Simulation summary

HSE06 gives MgS3SeZn3 (space group Amm2) ((001) plane strained biaxially by -2%) a computed Eg^dir of 3.074 eV. r2SCAN+rVV10 predicts that hafnium titanium zirconium nitride (Hf2Ti3ZrN6) (space group P-3m1) has a cell volume per atom of 10.6 Å³/atom. r2SCAN predicts that Ga3AlAsSb3 (space group Pmm2) (+2.4% biaxial strain in the (100) plane) has a maximum first-shell bond length around gallium of 2.725 angstrom and a relative change in the (100) interplanar spacing of -1.115 %. HSE06 predicts that strontium calcium selenide (SrCaSe4) (space group C2) has a cell volume per atom of 27.7 Å³/atom.